Calculated properties

Compound	Space group	System	Method	Remark	Result
Mg3AsI3	No. 164	H interstitial defect	the study of a defect (r2SCAN+rVV10, against HSE06's band edges)	-	energy of formation of the defect with the Fermi energy at the gap centre, in the growth limit that favours it 1.73 eV
LiMg2AlTe4	No. 31	spin-unpolarized	r2SCAN+rVV10	-	crystallographic density Dx 3.88 g/cc; E_coh 3.29 eV per atom
Cd6SnSe8	No. 216	Cu interstitial defect	r2SCAN+rVV10	may include the filling of a band	interstitial copper binding energy 0.24 eV
NiPt2SnSb2	No. 194	(10-10) facet	RPBE	-	RPBE-calculated hydrogen adsorption energy ΔE_H* -0.18 eV; RPBE-calculated sulfur adsorption energy ΔE_S* -0.22 eV; RPBE adsorption energy of H relative to that of S 0.05 eV